First-principles data

MgAgInAl [Cm], on the lattice of MgAgInGa; PBEsol+D3; DOS near E_F (about ±0.2 eV): 0.270 states/eV per atom; mean carrier speed at the Fermi energy: 10.06 10⁵ m/s
Y3Zn2Ga [P4/mmm]; TM; DOS near E_F (about ±0.2 eV): 0.826 states/eV per atom
ScNi4Au [F-43m]; HSE06; DOS near E_F (about ±0.2 eV): 0.442 states/eV per atom
Zr3Te5Se [R3], on the lattice of Pt3Te5Se; r2SCAN+SOC; DOS near E_F (about ±0.2 eV): 0.329 states/eV per atom
Sc2Ti3N4 [P-3m1]; BEEF-vdW (remark: doubtful); DOS near E_F (about ±0.2 eV): 0.443 states/eV per atom
Ta2WNb [F-43m], on the lattice of Ta2WMo; HSEsol; DOS near E_F (about ±0.2 eV): 0.809 states/eV per atom; mean carrier speed at the Fermi energy: 7.802 10⁵ m/s
Sr2CaRuO6 [I4/m]; PBEsol+SOC; DOS near E_F (about ±0.2 eV): 0.416 states/eV per atom; largest local magnetic moment (spin contribution): 1.226 μB; largest orbital moment magnitude on any atom: 0.045 μB
YNiHgGe2 [I-4m2], +2.25% biaxial strain in the (001) plane; PBEsol; DOS near E_F (about ±0.2 eV): 0.276 states/eV per atom; ΔE vs. the undeformed cell: 7.358 meV atom⁻¹; ⟨σ_∥⟩ (tension positive): 2.624 GPa
Y2ZnAl6 [C2/m]; HSE06; DOS near E_F (about ±0.2 eV): 0.231 states/eV per atom
NbPtIr4 [F-43m]; AM05; DOS near E_F (about ±0.2 eV): 1.172 states/eV per atom
TiCoSi [P-62m], +2.4% axial strain along [11-20] at fixed cross-section; PBEsol; DOS near E_F (about ±0.2 eV): 0.774 states/eV per atom; ΔE vs. the undeformed cell: 7.376 meV atom⁻¹; uniaxial normal stress (compression negative): 7.452 GPa
HfNb3P2 [I4mm]; r2SCAN+SOC; DOS near E_F (about ±0.2 eV): 0.551 states/eV per atom
ordered Sn0.2Ge0.8 [R3m]; r2SCAN; DOS near E_F (about ±0.2 eV): 0.030 states/eV per atom
SrPtAuZn [R3m], on the lattice of SrPtCuZn; BEEF-vdW; DOS near E_F (about ±0.2 eV): 0.278 states/eV per atom
ordered PbSi0.5Ge1.5 [Cm], under an applied pressure of 2 GPa; LDA; DOS near E_F (about ±0.2 eV): 0.051 states/eV per atom
Pb4CGe3 [P-4m2]; HSE12; DOS near E_F (about ±0.2 eV): 0.190 states/eV per atom
ZrAuGe2 [P4/nmm]; r2SCAN; DOS near E_F (about ±0.2 eV): 0.398 states/eV per atom
W2NiAl3 [R-3m], uniaxially strained by -4.5% along [0001]; PBEsol; DOS near E_F (about ±0.2 eV): 0.387 states/eV per atom; ΔE vs. the undeformed cell: 39.19 meV atom⁻¹; uniaxial normal stress (compression negative): -21.04 GPa
NbVCu8 [Cmmm]; HSE06; DOS near E_F (about ±0.2 eV): 0.456 states/eV per atom
Ti3MoSi2 [P-3m1]; LDA; DOS near E_F (about ±0.2 eV): 0.756 states/eV per atom
FrAgF5 [C2/m], under biaxial strain of +1% in the (010) plane; HISS; DOS near E_F (about ±0.2 eV): 0.057 states/eV per atom
Y2HfIn3 [P4/mmm], in the unit cell of Sc2HfIn3; PBEsol; DOS near E_F (about ±0.2 eV): 0.811 states/eV per atom; directionally averaged bare plasma frequency: 4.223 eV; unscreened plasma energy in the basal plane: 4.726 eV; c-axis unscreened plasma energy: 2.973 eV; product of resistivity and electron mean free path, averaged over directions: 12.78 10⁻¹⁶ Ω m²; in-plane ρλ product: 10.04 10⁻¹⁶ Ω m²
Ni3Co4Ge2 [P-3m1]; LDA; DOS near E_F (about ±0.2 eV): 1.238 states/eV per atom; DOS spin polarization near E_F: -53.35 %; largest local magnetic moment (spin contribution): 1.114 μB
In2GaBSb2P2 [Pmm2]; AM05; DOS near E_F (about ±0.2 eV): 0.140 states/eV per atom